{"compound": "Cs3PS3", "space_group": "R3m", "system": "neutral S vacancy, 28-atom cell, from the pure elements", "method": "PBEsol", "defect formation enthalpy ΔHf [eV]": 2.30}
{"compound": "LaPdNiSb2", "space_group": "P4/nmm", "system": "neutral palladium vacancy (VPd), 30-atom cell, from the pure elements", "method": "HSE06", "remark": "doubtful: it includes the strain energy of another functional's geometry", "defect formation enthalpy ΔHf [eV]": 1.56}
{"compound": "Ga4Al2As5Sb", "space_group": "P1", "system": "neutral As vacancy (site 1 of 5), 24-atom cell, from the pure elements", "method": "HSE06", "remark": "doubtful: it includes the strain energy of another functional's geometry", "defect formation enthalpy ΔHf [eV]": 3.32}
{"compound": "Ga2Al4AsSb5", "space_group": "C2", "system": "neutral antimony vacancy (VSb) (site 1 of 5), 36-atom cell, from the pure elements", "method": "AM05", "remark": "doubtful: it includes the strain energy of another functional's geometry", "defect formation enthalpy ΔHf [eV]": 3.10}
{"compound": "PtAu4Ag", "space_group": "Cmmm", "system": "neutral platinum antisite on the silver site (PtAg), 36-atom cell, from the pure elements", "method": "r2SCAN", "remark": "doubtful", "defect formation enthalpy ΔHf [eV]": 0.25}
{"compound": "AuInSb", "space_group": "F-43m", "system": "neutral antimony antisite on the gold site (SbAu), 48-atom cell, from the pure elements", "method": "PET-OMat-S (machine-learned potential)", "defect formation enthalpy ΔHf [eV]": 0.79}
{"compound": "Y6PAs5", "space_group": "C2/m", "system": "neutral arsenic vacancy (VAs) (site 3 of 3), 36-atom cell, from the pure elements", "method": "LDA", "remark": "doubtful: it includes the strain energy of another functional's geometry", "defect formation enthalpy ΔHf [eV]": 3.53}
{"compound": "Hf2PdAg3", "space_group": "P4mm", "system": "neutral Ag-on-Hf antisite (next to 9 Ag and 1 Pd), 24-atom cell, from the pure elements", "method": "HSE06", "remark": "doubtful: it includes the strain energy of another functional's geometry", "defect formation enthalpy ΔHf [eV]": 0.45}
{"compound": "Sr3Bi2Se6", "space_group": "R-3m", "system": "neutral selenium vacancy (VSe) (next to 6 Sr), 33-atom cell, from the pure elements", "method": "rVV10", "defect formation enthalpy ΔHf [eV]": 4.55}
{"compound": "WAlN2", "space_group": "P3m1", "system": "neutral aluminum vacancy (VAl) (site 1 of 2), 32-atom cell, from the pure elements", "method": "optB86b-vdW", "remark": "doubtful: it includes the strain energy of another functional's geometry", "defect formation enthalpy ΔHf [eV]": 5.48}
{"compound": "ordered GaP0.5As0.5", "space_group": "P21/m", "system": "neutral arsenic vacancy (VAs), 32-atom cell, from the pure elements", "method": "HSE06", "remark": "doubtful: it includes the strain energy of another functional's geometry", "defect formation enthalpy ΔHf [eV]": 2.87}
{"compound": "MgSc4C2S", "space_group": "P-6m2", "system": "neutral scandium vacancy (VSc) (6-fold site), 32-atom cell, from the pure elements", "method": "rev-vdW-DF2", "remark": "doubtful: it includes the strain energy of another functional's geometry", "defect formation enthalpy ΔHf [eV]": 5.15}
{"compound": "Ba2CdSe2F2", "space_group": "P-4m2", "system": "neutral barium vacancy (VBa), 28-atom cell, from the pure elements", "method": "r2SCAN+D3(BJ)", "defect formation enthalpy ΔHf [eV]": 8.12}
{"compound": "Sc2ZnVO6", "space_group": "P1", "system": "neutral oxygen vacancy (Vac_O) (site 5 of 6), 30-atom cell, from the pure elements", "method": "PBEsol", "defect formation enthalpy ΔHf [eV]": 5.24}
{"compound": "Zr5Sn3S", "space_group": "P63/mcm", "system": "neutral zirconium antisite on the tin site (ZrSn), 36-atom cell, from the pure elements", "method": "r2SCAN", "defect formation enthalpy ΔHf [eV]": 2.47}
{"compound": "YO", "space_group": "R-3m", "system": "neutral oxygen vacancy (VO), 28-atom cell, Y-rich", "method": "PBEsol", "defect formation enthalpy ΔHf [eV]": 0.60}